Computed values

elemental silicon (Si) [Fd-3m, no. 227], La interstitial at the 30° Shockley partial dislocation, Burgers vector 1/6⟨112⟩, line along ⟨110⟩, glide plane (111), core structure: glide set, with its core atoms paired along the line, one defect per 15.4 Å of line | HSE06 on r²SCAN geometries (remark: the same calculation in r2SCAN missed its lab check) | defect–dislocation interaction energy, attraction counted as positive, Fermi energy 0.16 eV above the valence band edge 3.95 eV | defect–dislocation interaction energy, attraction counted as positive, Fermi energy 1.11 eV above the valence band edge 2.95 eV
gallium monoarsenide (GaAs) [F-43m, no. 216], substitutional C on the As site at the As-core 30° Shockley partial, Burgers vector 1/6⟨112⟩, line along ⟨110⟩, glide plane (111), core structure: glide set, with its core atoms paired along the line, one defect per 16.0 Å of line | DFT-r2SCAN (remark: this method missed its lab check in Si; includes the potential of a charged line, which depends on the cell) | defect–dislocation binding energy for q = -1, positive for attraction 0.54 eV
SiC [P63mc], F on C's site at the Si core of the basal 30° Shockley partial, 4H polytype, Burgers vector 1/3⟨1-100⟩, line along ⟨11-20⟩, glide plane (0001), core structure: glide set, with its core atoms paired along the line, one defect per 12.3 Å of line | dielectric-dependent r²SCAN hybrid on r²SCAN geometries (remark: the same calculation in r2SCAN missed its lab check in Si) | defect–dislocation binding energy for q = +1, positive for attraction 1.88 eV